DFT results

MS2 gives a (110) slab of ZrHfO4 (space group I4_1/amd, no. 141) (film 7.1 angstroms in thickness) an ionization energy of 5.32 eV.
N12 gives the (110) surface of CoPtCu (space group I4mm) (11.3 Å film) (remark: doubtful: it includes the strain energy of another functional's geometry) a surface energy of 2.10 J/m2.
TPSS gives SnAu3Ag2 (space group C2, no. 5) a density of states within about 0.4 eV of the Fermi level of 0.293 states/eV per atom and an energy of mixing from Ag5Sn and Au5Sn in the C2/m structure of -34.59 meV/atom.
DFT (PBEsol) gives a (110) slab of Ga4Co5Ge (space group P4/mmm, no. 123) (film 8.0 angstroms in thickness) a work function of 4.89 eV.
HSE06 hybrid DFT predicts that As substituting for P in U2PN2 (space group P-3m1) (1 in 6) (remark: doubtful: it includes the strain energy of another functional's geometry) has a substitution energy of -0.13 eV.
r2SCAN meta-GGA gives the (010) surface of Ti2Nb2CN3 (space group C2/m) (7.6 Å film) a density of states within about 0.2 eV of the Fermi level of 0.408 states/eV per atom.
DFT (PBEsol) predicts that a (11-20) slab of GaMg3 (space group P-6m2, no. 187) (film 6.4 angstroms in thickness) has a density of states within about 0.2 eV of the Fermi level of 0.386 states/eV per atom.
HSE06 hybrid DFT gives a neutral In-site vacancy (next to 3 N and 1 P) in Al2In4N3P3 (space group Cm, no. 8) (calculated in a cell of 36 atoms) a density of states within about 0.4 eV of the Fermi level of 0.187 states/eV per atom.
DFT (PBEsol) gives Zr replacing Hf in Al4TaHf (space group F-43m, no. 216) (sublattice concentration 1/4) a density of states within about 0.4 eV of the Fermi level of 0.460 states/eV per atom.
r2SCAN meta-GGA gives AgBS2 (space group R3c, no. 161) a bulk modulus of 33 GPa.
DFT (PBEsol) gives a (10-10) slab of Zn2Cu3Mg (space group P6_3/mmc, no. 194) (film 7.2 angstroms in thickness) a work function of 4.49 eV.
HSE06 hybrid DFT gives a (010) slab of Sn2CuLa8 (space group P-1, no. 2) (film 12.9 angstroms in thickness) a computed band gap of 0.00 eV.